## Hg₃MoO₆ (space group Ia3̄)
r2SCAN+U results
crystallographic density Dx: 8.43 g/cc
E_compound − E_competing phases: 140 meV/atom

## BaInP (space group Pnma)
r²SCAN results
crystallographic density Dx: 5.16 g/cc
E_compound − E_competing phases: 133 meV/atom
cohesive energy of the solid: 3.44 eV per atom

## LaTiCrB₆ (space group Imm2)
r²SCAN results
crystallographic density Dx: 5.47 g/cc
E_compound − E_competing phases: 104 meV/atom
cohesive energy of the solid: 6.08 eV per atom
Fermi-level density of states: 0.26 per eV per atom

## Ni3Sb (space group Pm-3m)
r²SCAN results
crystallographic density Dx: 9.82 g/cc
cohesive energy of the solid: 4.21 eV per atom
Fermi-level density of states: 0.831 per eV per atom

## LiMgP₇ (space group P2₁3)
r2SCAN+rVV10 results
crystallographic density Dx: 2.35 g/cc
E_compound − E_competing phases: 45 meV/atom
cohesive energy of the solid: 3.49 eV per atom

## Li₃Pb₂Lu₃Te₈ (space group R3̄m)
r2SCAN+rVV10 results
crystallographic density Dx: 6.90 g/cc
cohesive energy of the solid: 3.98 eV per atom

## Ni₅Cu₂Be₅Zn₂ (space group P4/mmm)
r²SCAN results
crystallographic density Dx: 7.28 g/cc
E_compound − E_competing phases: 33 meV/atom
cohesive energy of the solid: 4.10 eV per atom
Fermi-level density of states: 0.29 per eV per atom

## NH₄GaSiO₄ (space group Pna2₁)
r²SCAN results
crystallographic density Dx: 2.81 g/cc
E_compound − E_competing phases: -11 meV/atom
cohesive energy of the solid: 4.59 eV per atom

## SnBi₆Sb₂Se (space group Imm2)
r2SCAN+rVV10 results
crystallographic density Dx: 8.49 g/cc
cohesive energy of the solid: 2.77 eV per atom
Fermi-level density of states: 0.05 per eV per atom

## TlSe (space group R3̄m)
rev-vdW-DF2 results
crystallographic density Dx: 7.36 g/cc
E_compound − E_competing phases: 144 meV/atom
Fermi-level density of states: 0.07 per eV per atom
lab value: TlSe (tetragonal, I4/mcm): density = 8.15 g/cm³

## BaPd5Sb4 (space group P4/n)
r²SCAN results
crystallographic density Dx: 7.91 g/cc
E_compound − E_competing phases: 95 meV/atom
cohesive energy of the solid: 3.83 eV per atom
Fermi-level density of states: 0.47 per eV per atom

## Y₃Ni₂B₆ (space group Immm)
r²SCAN results
crystallographic density Dx: 5.76 g/cc
E_compound − E_competing phases: 75 meV/atom
cohesive energy of the solid: 5.88 eV per atom
Fermi-level density of states: 0.34 per eV per atom

## MgZnS₂ (space group P4̄m2)
r²SCAN results
crystallographic density Dx: 3.03 g/cc
E_compound − E_competing phases: 29 meV/atom
cohesive energy of the solid: 3.56 eV per atom

## CaTm₅MgS₈ (space group Cmc2₁)
r²SCAN results
crystallographic density Dx: 6.16 g/cc
E_compound − E_competing phases: 42 meV/atom
Fermi-level density of states: 0.24 per eV per atom

## Cs₅RbO (space group Immm)
r2SCAN+rVV10 results
crystallographic density Dx: 2.44 g/cc
E_compound − E_competing phases: 23 meV/atom
cohesive energy of the solid: 1.59 eV per atom
Fermi-level density of states: 0.51 per eV per atom

## Ti₅V₂MnFe₁₆Si₈ (space group I4/mmm)
r²SCAN results
crystallographic density Dx: 7.09 g/cc
E_compound − E_competing phases: 24 meV/atom
cohesive energy of the solid: 5.05 eV per atom
Fermi-level density of states: 0.11 per eV per atom